{"formula": "Cu1 Sc1 Zn1 Zr1", "sg": "P4mm", "case": "on the lattice of ScZrAuZn", "xc": "PBEsol+SOC", "density of states within about 0.2 eV of the Fermi energy [states/eV per atom]": 1.272}
{"formula": "Mg3 Y2 Zr1", "sg": "P4/mmm", "xc": "PET-OMAD-S (machine-learned potential)", "mean atomic volume [Å³/atom]": 24.6}
{"formula": "Ti3Cu2Al", "sg": "P4/mmm", "xc": "PET-OMat-S (machine-learned potential)", "bulk modulus K [GPa]": 117}
{"formula": "Ge1 S2 Se6 Sn3", "sg": "P3m1", "case": "+1.6% biaxial strain in the (0001) plane", "xc": "rVV10", "lowest zone-center optical phonon frequency (negative if imaginary) [cm-1]": 16.70}